Computed values

amorphous InGaZnO₄ with a low mass density of 5.53 g cm⁻³, In atom (with a share of the trapped electrons; neighbours O at 2.11, 2.14, 2.21, 2.24 and 2.34 Å; nearest metal In at 3.03 Å; 4.46 Å from the defect) at interstitial H (charge -1; as a hydroxyl; nearest metals Ga at 2.4 Å, In at 2.8 Å, In at 2.8 Å, Ga at 2.9 Å and Zn at 2.9 Å) / r2SCAN ΔSCF (remark: not checked against measurements; a learned potential made the glass; it may ionize in a larger cell; metals trap two of the electrons, and in HSE06 such forms are almost never as stable as charge +1; includes a lasting rearrangement of the glass; without the cell's charged background, about 0.2 eV higher per unit of positive charge) / In 3d core-level binding energy shift relative to the In average in the defect-free film -0.18 eV